DFT results

Within RPBE//rev-vdW-DF2, Si3H8 adsorbed on Si-terminated tetragonal MoSi2(112) precovered with 3.6 (Cp) per nm² (lateral cell area: 1.65 nm²) (remark: the same calculation in rev-vdW-DF2 missed its lab check on clean surfaces; the search may have missed a lower arrangement of the layer) is found to have an adsorption energy (negative if bound) of 0.36 eV. CoCp2 adsorbed on Co/Si-terminated CoSi(100) precovered with 10.2 H per nm² (lateral cell area: 1.56 nm²) was studied in optB88-vdW//rev-vdW-DF2 (remark: the same calculation in rev-vdW-DF2 missed its lab check on clean surfaces; includes a transfer of charge that depends on the cell, and is probably overstated), where its adsorption energy (negative if bound) equals -1.32 eV. Within rev-vdW-DF2, CH3CH2CH3_ads on platinum (111) (remark: this method missed its lab check) is found to have an adsorption energy (negative if bound) of -0.43 eV and a formation energy (against CH4(g) and H2(g)) of 0.90 eV. Within rev-vdW-DF2, Ru(CO)4 adsorbed on Ru(0001) precovered with 7.9 NH per nm² (1.02 nm² cell) (remark: this method missed its lab check on clean surfaces; a ligand is bound by another atom than usual; the layer rearranges into a higher form than its reference, and a lower one may exist) is found to have an adsorption energy (negative if bound) of -3.52 eV.